Formula & Symmetry & Case & Theory & Remark & Surface energy [J/m²] & expt. \\
\hline
tantalum dioxide(110) surface & I4_1/amd, tetragonal & 7.1 Å thick & GGA-PBEsol & - & 2.04 & - \\
ordered InAs0.5Sb0.5(11-20) surface & R-3m, rhombohedral & 4.1 Å thick & MACE-MPA-0 (machine-learned potential) & - & 0.29 & - \\
alpha-Ta2C & P-3m1 & (10-10) surface, 10.7 Å film & r²SCAN & - & 3.89 & - \\
NbMo2 & P-3m1 & (10-10) surface, 15.5 Å film & r2SCAN+rVV10 & doubtful: it includes the strain energy of another functional's geometry & 3.39 & - \\
RuRh5(100) surface & C2/m, monoclinic & 22.7 Å thick & PET-OMat-S (machine-learned potential) & - & 2.40 & - \\
PdNiGe(010) surface & Amm2, orthorhombic & 11.1 Å thick & MACE-MPA-0 (machine-learned potential) & - & 1.43 & - \\
Cd2ZnTe3 & Cmc21 & (110) surface, 4.4 Å film & MACE-MPA-0 (machine-learned potential) & - & 0.14 & - \\
YRu2Si2(100) surface & I4/mmm, tetragonal & 6.2 Å thick & PET-MAD-S 1.6 (machine-learned potential) & - & 2.44 & - \\
low quartz (silica) & - & (0001) slab, 5.5 Å thick & GGA-PBE & - & 2.21 & SiO2 (quartz, P3121): mean surface energy 0.78 J/m² (powder) \\
bcc tantalum(110) surface & - & 9.3 Å thick & optB88-vdW & doubtful: it includes the strain energy of another functional's geometry & 2.54 & Ta (bcc, Im-3m): mean surface energy 2.8 J/m² \\
InGaTe5(100) surface & I-4, tetragonal & 15.9 Å thick & PET-MAD-S 1.6 (machine-learned potential) & - & 0.20 & - \\
hcp zirconium(10-10) surface & - & 13.8 Å thick & GGA-PBEsol & - & 1.83 & Zr (α (hcp), P63/mmc): mean surface energy 1.9 J/m² \\
In5P3Bi2 & I-4m2 & (100) surface, 4.4 Å film & r²SCAN & doubtful: it includes the strain energy of another functional's geometry & 0.38 & - \\
TiSi & Cmmm & (010) surface, 8.3 Å film & revPBE & - & 1.13 & - \\
GeCSi4(110) surface & P-1, triclinic & 9.2 Å thick & PET-OMAD-S (machine-learned potential) & - & 1.79 & - \\
RuNi3(001) surface & Pmmn, orthorhombic & 8.6 Å thick & SevenNet-l3i5 (machine-learned potential) & - & 2.38 & - \\
Al5InAs6 & Cm & (010) surface, 18.3 Å film & revPBE & doubtful: it includes the strain energy of another functional's geometry & 0.64 & - \\
arsenopyrite iron arsenic sulfide(001) surface & - & 10.5 Å thick & PBE+U & doubtful: it includes the strain energy of another functional's geometry & 1.07 & - \\
ZrPtGe2(100) surface & Pmn2_1, orthorhombic & 8.2 Å thick & SCAN & doubtful: it includes the strain energy of another functional's geometry & 1.35 & - \\
TiNbMo2(010) surface & Imm2, orthorhombic & 4.5 Å thick & GGA-PBEsol & doubtful: it includes the strain energy of another functional's geometry & 2.73 & - \\
β-silicon nitride(0001) surface & P6_3/m, hexagonal & 5.9 Å thick & WC & doubtful: it includes the strain energy of another functional's geometry & 2.75 & Si3N4 (phase not stated): mean surface energy 1.8 J/m² (clean powder) \\
indium(001) surface & I4/mmm, tetragonal & 13.6 Å thick & r2SCAN+D3(BJ) & doubtful: it includes the strain energy of another functional's geometry & 0.56 & In (I4/mmm): mean surface energy 0.63 J/m² (generally measured just below melting point) \\
ordered Ba0.5Sr0.5O(110) surface & P4/mmm, tetragonal & 5.4 Å thick & WC & - & 0.46 & - \\
rutile hafnium oxide(001) surface & P4_2/mnm, tetragonal & 4.8 Å thick & GGA-PBE & - & 2.23 & - \\
2H-AuAlO2(11-20) surface & - & 4.4 Å thick & AM05 & doubtful: it includes the strain energy of another functional's geometry & 1.64 & - \\
TaSiAs(100) surface & P4/nmm, tetragonal & 3.5 Å thick & GGA-PBEsol & - & 1.77 & - \\
B11 ZrAg(001) surface & P4/nmm, tetragonal & 13.1 Å thick & r²SCAN & doubtful: it includes the strain energy of another functional's geometry & 2.47 & - \\
alpha-quartz germanium dioxide(0001) surface & P3_221, trigonal & 5.7 Å thick & GGA-PBEsol & - & 1.72 & - \\
beta-HgS & F-43m & (110) surface, 12.5 Å film & PW91 & doubtful: it includes the strain energy of another functional's geometry & 0.18 & - \\
magnesium acetylide(001) surface & I4/mmm, tetragonal & 8.4 Å thick & PET-OMAD-S (machine-learned potential) & - & 1.06 & - \\
ordered Ba0.75Sr0.25(110) surface & Fm-3m, cubic & 10.3 Å thick & rSCAN & doubtful: it includes the strain energy of another functional's geometry & 0.34 & - \\
wurtzite magnesium telluride(11-20) surface & - & 11.5 Å thick & r²SCAN & doubtful: it includes the strain energy of another functional's geometry & 0.35 & - \\